Calculated properties

According to WC, BaSrCa2Sb2O (space group I4mm) has a me* of 0.16 m₀.

According to LDA, YLuTa2O8 (space group C2) has a me* of 1.31 m₀.

At the GGA-PBEsol level, CsSnO6I (space group P312) shows a me* of 0.57 m₀.

At the HSE level, Ga2AlBAs4 (space group P3m1) shows a me* of 0.13 m₀.